Task: estimate the r2SCAN+rVV10 result for NbCl5 adsorbed on amorphous Al2O3 with 7.2 OH per nm² (coverage 0.90 per nm², intact) (remark: one small patch, and a learned potential made the glass; the surface is metastable, as it has a lower form).
Answer: closest bonding distance of adsorbate Nb to surface O 2.12 Å, shortest O-H···Cl hydrogen bond length, from surface H to acceptor Cl 2.29 Å and maximum change in Nb–Cl bond length upon adsorption 0.125 Å